We ran r2SCAN on Hf3Zr3PdSb2 (P-62m) (+3% biaxial strain in the (0001) plane) and found that its unit cell dimension a is 8.019 angstrom, its lattice constant c is 3.593 angstrom, its calculated density is 9.618 g/cc, its average nearest-neighbor distance is 2.878 angstrom, its shortest center-to-vertex distance in the Zr coordination polyhedron is 3.028 angstrom and its longest Zr–neighbour distance in the first coordination sphere is 3.593 angstrom.

When MgLa₂CrO₆ (R-3) is calculated with PBEsol, the power reflection coefficient at 589 nm is 18.83 %, the real part of the complex refractive index at 589 nm is 2.522, the extinction coefficient κ (λ = 589 nm) is 0.156, the real part of the complex refractive index at 193 nm is 2.094 and the extinction coefficient κ (λ = 193 nm) is 1.222.

We ran r2SCAN on AgSn₂Se₃ (Immm) ((001) in-plane biaxial strain of +2%) and found that its volume is 24.9 Å³ per atom.

When Mg₂Cd₄Se₂S₃Te (Cm) is calculated with PBEsol, the volume is 26.7 Å³ per atom.

We ran PBEsol+SOC on ScRu₂GeSi (I4mm) and found that its N(E) within ~0.2 eV of EF is 0.593 states/eV per atom.

We ran SevenNet-l3i5 (machine-learned potential) on MnCu₁₄Al (P4/mmm) and found that its volume is 12.2 Å³ per atom.

When Mg₂ZnCoF₈ (P-1) (sheared by +1.12% between the [100] and [001] axes) is calculated with r2SCAN, the average nearest-neighbor distance is 1.984 angstrom, the shortest center-to-vertex distance in the Co coordination polyhedron is 1.991 angstrom and the longest Co–neighbour distance in the first coordination sphere is 2.065 angstrom.

When MgLa₂SiO₆ (R-3) is calculated with GAM, the enthalpy of formation is -2.74 eV/atom.

When Y₄AlP₅ (I4/m) is calculated with BEEF-vdW (remark: doubtful: it includes the strain energy of another functional's geometry), the enthalpy of formation is -1.29 eV/atom.

When Mg2Zn3S5 (Imm2) (+1% uniaxial strain along [010]) is calculated with r2SCAN, the volume is 20.8 Å³ per atom.

When beta-lead(II) oxide (Pbcm) (under an applied pressure of 3 GPa) is calculated with r2SCAN+rVV10, the longest Pb–neighbour distance in the first coordination sphere is 2.456 angstrom and the (V − V0)/V0 is -7.862 %.

We ran HSE06+D3 on As₂S₂Se (R-3m) (+1.5% (0001) biaxial strain, out-of-plane dimension fixed) and found that its me* is 0.19 m_0.

We ran r2SCAN on Pb₂OF₂ (P4₂/nmc) (in the unit cell of Sn₂OF₂) and found that its mh* (harmonic average over directions) is 1.791 m_0.

When V₂O (P-3m1) is calculated with vdW-DF-cx, the volume is 10.3 Å³ per atom.

When Zn₃MnO₄ (Pmmm) is calculated with optB86b-vdW (remark: doubtful: it includes the strain energy of another functional's geometry), the enthalpy of formation is -1.46 eV/atom.

We ran rVV10 on PdNb₂S₆ (C2/m) (-1% uniaxial deformation along [010]) and found that its volume is 19.8 Å³ per atom.

When Nb₃W₄Mo (P4/mmm) is calculated with PBEsol, the C33 is 451.5 GPa, the C44 is 94.10 GPa, the isotropic Poisson ratio (VRH) is 0.315, the longitudinal wave speed cL in a polycrystal is 5.403 km s⁻¹, the transverse wave speed cT in a polycrystalline solid is 2.807 km s⁻¹ and the θD from elastic constants is 369.3 K.

We ran TM on tantalum phosphide (Cmcm) and found that its enthalpy of formation is -0.71 eV/atom.

When vanadium tetrafluoride (P2₁/c) (ferromagnetically ordered) is calculated with LDA, the largest atomic spin magnetic moment is 0.956 μB.

We ran WC on Ru₇Pt (Fmm2) and found that its N(E) within ~0.2 eV of EF is 0.880 states/eV per atom.

We ran r2SCAN+rVV10 on ordered Zr₀.₅Ti₀.₅Se₂ (P2/m) and found that its unit cell dimension a is 6.122 angstrom, its b is 3.679 angstrom, its lattice constant c is 6.375 angstrom, its calculated density is 5.262 g/cc, its average nearest-neighbor distance is 2.595 angstrom and its ∠(a, c) of the conventional cell is 90.04 degrees.

Experiment gives NiTe2 (P-3m1) a formation enthalpy of -21 kcal/mol (298 K). We ran RPA@r2SCAN on nickel ditelluride (R-3m) and found that its enthalpy of formation is -0.17 eV/atom.

When Fe₃Si₂ (R-3m) is calculated with PET-OMat-S (machine-learned potential), the volume is 12.5 Å³ per atom.

When Au₂Bi₂ZrO₄Se₂ (I4/mmm) is calculated with r2SCAN+D3(BJ), the mh* (harmonic average over directions) is 0.507 m_0.